Computed values

Ti3S (R-3c) | mBEEF | near-Fermi-level density of states (DOS, window half-width ≈ 0.2 eV): 0.946 states/eV per atom
LaLuS2 (R-3m) | DFT (r2SCAN) | electron-phonon resistivity at 300 K: 20.9 μΩ·cm
WPtAl (P4/nmm) | LAK | near-Fermi-level density of states (DOS, window half-width ≈ 0.2 eV): 0.370 states/eV per atom
Ca2Cd3Se4Te (Cm) | DFT (PBEsol) | electron band mass: 0.32 m₀
Hf4PdAl (I422) | DFT (r2SCAN) (remark: without LO-TO splitting) | highest phonon wavenumber at q = 0 (without LO–TO splitting): 346 cm⁻¹
Cd2HgSnS4 (Pmm2), on the lattice of Cd2HgZnS4 | hybrid DFT (HSE06) | calculated direct band gap: 1.813 eV
YIrAl (P-62m) | PET-OMAD-S (machine-learned potential) | bulk elastic modulus: 123 GPa
PdO2 (R-3m) | rVV10 | G_Hill: 39.89 GPa | Hill-averaged Young's modulus: 102.3 GPa | c11: 278.5 GPa | c12: 80.92 GPa | c13: 33.79 GPa
methane (C2/c), at 2 GPa | rVV10 | lowest optical-branch frequency at the BZ center (negative for an imaginary mode): 92.52 cm⁻¹
MgSn4Se5 (R-3m), -1% biaxial strain in the (0001) plane | hybrid DFT (HSE06) | cell volume per atom: 25.8 Å^3/atom
Ag2In2SeSTe2 (C2) | DFT (r2SCAN) | calculated E_g: 0.59 eV
hexagonal Ni3Sn, +1.6% biaxial strain in the (0001) plane | DFT-LDA | near-Fermi-level density of states (DOS, window half-width ≈ 0.2 eV): 0.621 states/eV per atom | ΔE vs. the undeformed cell: 6.583 meV atom⁻¹ | average in-plane normal stress (+ tensile, − compressive): 4.926 GPa
ScTiP (P4/nmm) | DFT (r2SCAN) | cell volume per atom: 16.6 Å^3/atom
ZrPt2Cu (I4/mmm), on the lattice of TiPt2Cu | DFT (r2SCAN) | ⟨d_NN⟩: 2.696 Å | Zr-site bond length averaged over the 12 nearest neighbours: 2.722 Å
LuBr2Cl (P1), on the lattice of InBr2Cl | r²SCAN+rVV10 | lowest optical-branch frequency at the BZ center (negative for an imaginary mode): 52.19 cm⁻¹
InGaSSe (P63mc), +1.5% shear strain between [1-100] and [0001] | HISS | calculated direct band gap: 2.014 eV
hexagonal La2O3 (P-3m1), +2.4% shear strain between [0001] and [11-20] | evGW0@r²SCAN | calculated direct band gap: 5.865 eV; vs observed: La2O3 (C-form, Ia-3): optical gap = 5.6 eV (film, onset of strong absorption, UV absorption edge)
Ga3AlAs4 (Amm2) | hybrid DFT (HSE06) | cell volume per atom: 22.9 Å^3/atom
LaAu4Ag2 (I4/mmm) | HSE12s | calculated E_g: 0.00 eV
zinc-blende beryllium monosulfide, +1% uniaxial strain along [001] | PBEsol on HSE06 bands + spin-orbit coupling | spherically averaged electron mobility μ_n (300 K): 512.0 cm²/(V s) | μ_n (∥ stress, 300 K): 647.4 cm²/(V s) | electron mobility μ_e at 300 K averaged over directions normal to the stress axis: 444.3 cm²/(V s) | p-type carrier mobility at 300 K (orientational average): 145.4 cm²/(V s) | hole mobility parallel to the applied stress at 300 K: 145.6 cm²/(V s) | μ_p (⊥ stress, avg., 300 K): 145.2 cm²/(V s)
Zn4AsPN6 (Cm), +1% biaxial strain in the (010) plane | DFT (PBEsol) | ΔE vs. the undeformed cell: 2.343 meV atom⁻¹ | average in-plane normal stress (+ tensile, − compressive): 3.423 GPa
Ti4C2AsP (P-6m2) | DFT (PBEsol) | electron-phonon resistivity at 300 K: 40.1 μΩ·cm
In5NP2As2 (R3m), -1.6% biaxial strain in the (0001) plane | GFN1-xTB (tight binding) (remark: without LO-TO splitting) | highest phonon wavenumber at q = 0 (without LO–TO splitting): 445 cm⁻¹
KRb3Br2Cl2F4 (Amm2) | SG4 | mean clamped-ion dielectric constant: 2.677 | orientationally averaged refractive index in the long-wavelength limit: 1.636